DFT results

Calculations on tetragonal AlCd2CuTe4 (I-4, no. 82) (temperature: 300) with hybrid DFT (HSE06) yield a lattice thermal conductivity in its best direction at 300 K by the Boltzmann equation in HSE06 of 4.94 W/(m K), a mean lattice thermal conductivity with one isotope of each element at 300 K by the Boltzmann equation in HSE06 of 4.84 W/(m K), a share of the heat-carrying phonons' scattering that is by four-phonon collisions at 300 K by the Boltzmann equation in HSE06 of 17.0 %, a free path beyond which half of the heat is carried at 300 K by the Boltzmann equation in HSE06 of 154.7 nm, a lattice thermal conductivity along a at 300 K by the Boltzmann equation in HSE06 of 4.94 W/(m K) and a lattice thermal conductivity along b at 300 K by the Boltzmann equation in HSE06 of 4.94 W/(m K).
With r²SCAN+rVV10, we obtain for orthorhombic SrGeSe2 (Pmc2_1, no. 26) a volume of 25.8 Å³ per atom.
With DFT (r2SCAN), we obtain for orthorhombic Sn9TiO20 (Cmmm, no. 65) (temperature: 300) a lattice thermal conductivity in its best direction at 300 K by the Boltzmann equation in r2SCAN of 29.60 W/(m K), a mean lattice thermal conductivity with one isotope of each element at 300 K by the Boltzmann equation in r2SCAN of 26.10 W/(m K), a share of the heat-carrying phonons' scattering that is by four-phonon collisions at 300 K by the Boltzmann equation in r2SCAN of 3.9 %, a free path beyond which half of the heat is carried at 300 K by the Boltzmann equation in r2SCAN of 76.9 nm, a lattice thermal conductivity along a at 300 K by the Boltzmann equation in r2SCAN of 21.62 W/(m K) and a lattice thermal conductivity along b at 300 K by the Boltzmann equation in r2SCAN of 24.30 W/(m K).
With r²SCAN with the gap of HSE06, with independent particles, we obtain for monoclinic Nb4Cu2O11 (Cc, no. 9) a film's extinction coefficient k at 633 nm of 0.00 and a film's refractive index n at 633 nm of 2.64.
Calculations on tetragonal MnMgTe2 (P-4m2, no. 115) (temperature: 300) with Boltzmann equation in the hybrid HSE06 yield a mean width of the phonons, as a share of their frequency, at 300 K by the Boltzmann equation in HSE06 of 1.00 % and a share of the lattice thermal conductivity that is tunnelling between modes at 300 K by the Boltzmann equation in HSE06 of 0.00 %.
Calculations on tetragonal Ir4ZrMg3 (P4/mmm, no. 123) with DFT (r2SCAN) yield a shear modulus of 88 GPa and a Young's modulus of 225 GPa.
Calculations on an orthorhombic Co3Fe2Si(010) slab (Cmmm, no. 65) with DFT (r2SCAN) yield a surface energy of 2.24 J/m².
With DFT (r2SCAN), we obtain for a monoclinic Fe3VSi2(101) slab (C2/m, no. 12) a surface energy of 2.33 J/m².